Compound  Case  Functional  Remark  Energy of the pre-reaction complex relative to the gas-phase molecule and the bare glass [eV]
a-SiC:H (42 at.% H, Si40C44H60)  reaction Si-CH3 + NH3 → Si-NH2 + CH4 of one molecule with one Si-CH3 bond, at one 1.88 Å bond picked as typical, with the attacked Si bonded to 4 C, and the leaving C to 3 H and 1 Si at angles of 106°, 108° and 120° to the bond  rev-vdW-DF2 on r2SCAN+rVV10 geometries  not checked against measurements; the glass is a bond-switching model  0.08
BSG (Si30B8O72, B:Si = 4:15)  reaction Si-O + H2O → Si-OH + H-O of one molecule with one Si-O bond, at one 1.63 Å bond picked for a low transition state and for a low product, with the attacked Si bonded to 4 O, and the leaving O to 1 B and 1 Si at an angle of 137° to the bond  r2SCAN+rVV10  not checked against measurements; the glass is a bond-switching model  -0.23
a-SiOCN (11 at.% H, Si40O40N18C10H14 supercell)  reaction Si-O + H2 → Si-H + H-O of one molecule with one Si-O bond, at one 1.66 Å bond picked for a low product, with the attacked Si bonded to 2 O, 1 N and 1 C, and the leaving O to 2 Si at an angle of 172° to the bond  rev-vdW-DF2 on r2SCAN+rVV10 geometries  not checked against measurements; the glass is a bond-switching model  0.08
non-crystalline SiCN hydrogenated to 39 at.% H (cell formula Si36N22C28H54)  reaction Si-H + HBr → Si-Br + H2 of one molecule with one Si-H bond, at one 1.5 Å bond picked for a low transition state, with the attacked Si bonded to 1 H, 2 N and 1 C, and the leaving H to 1 Si  r2SCAN on r2SCAN+rVV10 geometries  not checked against measurements; the glass is a bond-switching model  -0.25
Si36F8O68 model of FSG (SiOF) containing 7 atom % F  reaction Si-O + HCl → Si-Cl + H-O of one molecule with one Si-O bond, at one 1.59 Å bond picked as typical, with the attacked Si bonded to 1 F and 3 O, and the leaving O to 2 Si at an angle of 153° to the bond  r2SCAN+rVV10  not checked against measurements; the glass is a bond-switching model  -0.31
hydrogenated amorphous silicon nitride (SiN:H) with 20% H (modelled as Si44N62H26)  reaction Si-N + NH3 → Si-NH2 + H-N of one molecule with one Si-N bond, at one 1.72 Å bond picked as typical, with the attacked Si bonded to 4 N, and the leaving N to 3 Si at angles of 123° and 147° to the bond  r2SCAN on r2SCAN+rVV10 geometries  not checked against measurements; the glass is a bond-switching model  0.03
borophosphosilicate glass with a 3:2:14 molar ratio of boron to phosphorus to silicon (model composition Si28B6P4O75)  reaction Si-O + H2 → Si-H + H-O of one molecule with one Si-O bond, at one 1.61 Å bond picked as typical, with the attacked Si bonded to 4 O, and the leaving O to 2 Si at an angle of 137° to the bond  r2SCAN+rVV10  not checked against measurements; the glass is a bond-switching model  0.01
Si2N2O in the amorphous state  reaction Si-O + H2O → Si-OH + H-O of one molecule with one Si-O bond, at one 1.67 Å bond picked for a low product, with the attacked Si bonded to 2 O and 2 N, and the leaving O to 2 Si at an angle of 89° to the bond  PBE0-D3(BJ) on r2SCAN+rVV10 geometries  not checked against measurements; a learned potential made the glass  0.04
SiO2 in the amorphous state  reaction Si-O + H2 → Si-H + H-O of one molecule with one Si-O bond, at one 1.62 Å bond picked as typical, with the attacked Si bonded to 4 O, and the leaving O to 2 Si at an angle of 139° to the bond  r2SCAN+rVV10  not checked against measurements; a learned potential made the glass  -0.05
porous organosilicate glass (SiCOH) with two methyl groups to three Si (modelled as Si27C18O45H54)  reaction Si-CH3 + HF → Si-F + CH4 of one molecule with one Si-CH3 bond, at one 1.84 Å bond picked for a low product, with the attacked Si bonded to 3 O and 1 C, and the leaving C to 3 H and 1 Si at angles of 109°, 111° and 113° to the bond  rev-vdW-DF2 on r2SCAN+rVV10 geometries  not checked against measurements; the glass is a bond-switching model  -0.13
amorphous SiOₓ with x = 1.75 (modelled as Si40O70)  reaction Si-Si + HF → Si-F + H-Si of one molecule with one Si-Si bond, at one 2.29 Å bond picked for a low transition state, with the attacked Si bonded to 3 O and 1 Si, and the leaving Si to 3 O and 1 Si at angles of 100°, 109° and 120° to the bond  r2SCAN on r2SCAN+rVV10 geometries  not checked against measurements; the glass is a bond-switching model  0.25
OSG (SiCOH) with one methyl group per three Si atoms (modeled as Si30C10O55H30)  reaction Si-CH3 + H2O → Si-OH + CH4 of one molecule with one Si-CH3 bond, at one 1.83 Å bond picked for a low product, with the attacked Si bonded to 3 O and 1 C, and the leaving C to 3 H and 1 Si at angles of 109°, 112° and 113° to the bond  PBE0-D3(BJ) on r2SCAN+rVV10 geometries  not checked against measurements; the glass is a bond-switching model  0.06
hybrid organosilica glass (SiCOH) with CH2 substituted for one in four bridging oxygens (simulation cell Si32C16O48H32)  reaction Si-C + NH3 → Si-NH2 + H-C of one molecule with one Si-C bond, at one 1.84 Å bond picked for a low product, with the attacked Si bonded to 3 O and 1 C, and the leaving C to 2 H and 2 Si at angles of 106°, 111° and 117° to the bond  rev-vdW-DF2 on r2SCAN+rVV10 geometries  not checked against measurements; the glass is a bond-switching model  -0.44
organosilicate glass (SiCOH) with one methyl group to each Si (modelled as Si22C22O33H66)  reaction Si-O + HF → Si-F + H-O of one molecule with one Si-O bond, at one 1.64 Å bond picked for a low transition state, with the attacked Si bonded to 2 O and 2 C, and the leaving O to 2 Si at an angle of 137° to the bond  r2SCAN on r2SCAN+rVV10 geometries  not checked against measurements; the glass is a bond-switching model  -0.38
Hf2Si2O5N2 in the amorphous state  reaction Si-O + HF → Si-F + H-O of one molecule with one Si-O bond, at one 1.64 Å bond picked for a low transition state and for a low product, with the attacked Si bonded to 3 O and 1 N, and the leaving O to 1 Si and 2 Hf at angles of 90° and 138° to the bond  r2SCAN+rVV10  not checked against measurements; a learned potential made the glass; the search is unsure in glasses with a metal  -0.62
amorphous silicon oxycarbide with 9% C and no H (modelled as Si42C10O64)  reaction Si-C + HF → Si-F + H-C of one molecule with one Si-C bond, at one 1.89 Å bond picked as typical, with the attacked Si bonded to 2 O and 2 C, and the leaving C to 4 Si at angles of 84°, 103° and 112° to the bond  r2SCAN on r2SCAN+rVV10 geometries  not checked against measurements; the glass is a bond-switching model  0.25